HSE06 gives the (001) facet of monoclinic SnGe2 [C2/m, #12] (H-terminated 8.2 Å slab) (remark: doubtful: this k-mesh is coarse for a metal) an ionization potential of 4.6 eV.